{"compound": "Cl_O in a-InGaZnO4", "system": "Fermi level at the conduction band minimum, against ½Cl2 and ½O2", "method": "DFT-r2SCAN", "remark": "a learned potential made the glass; not checked against measurements; some of its traps are shallow in r2SCAN, and may ionise in a larger cell", "σ of the defect formation energy E^f over all sampled sites for q = -1 [eV]": 0.63}